According to PBEsol+DMFT, HfRhPtSi [I4̄m2] has a max. long-lived d moment (PM state) of 0.080 μ_B, a maximum short-time (τ = 0) d-shell moment of 1.192 μ_B and a quasiparticle mass enhancement 1/Z of 1.046.
At the PBEsol+DMFT level, Mn₆InGaC₂ [Fm3̄m] (uniaxially strained by +1% along [001]) shows a max. long-lived d moment (PM state) of 2.735 μ_B and a maximum short-time (τ = 0) d-shell moment of 3.121 μ_B.
At the PBEsol+DMFT level, WMoSiN [Pmm2] shows a max. long-lived d moment (PM state) of 0.157 μ_B, a maximum short-time (τ = 0) d-shell moment of 1.740 μ_B and a quasiparticle mass enhancement 1/Z of 1.112.
At the PBEsol+DMFT level, 1T-niobium disulphide [P3̄m1] shows a max. long-lived d moment (PM state) of 0.168 μ_B, a maximum short-time (τ = 0) d-shell moment of 1.675 μ_B and a quasiparticle mass enhancement 1/Z of 1.120.